| compound | system | theory | remark | equilibrium charge state for any Fermi level position in the Si gap [e] |
|---|---|---|---|---|
| Si dangling bond (backed by two Si and one O) with added F near the interface of SiO2 on Si(001) (model 3) | 0.8 Å deep in Si, measured from interface 2 | DFT (r2SCAN) | one site in one model; shallow levels aren't counted; a lower structure may be missing | 0.00 |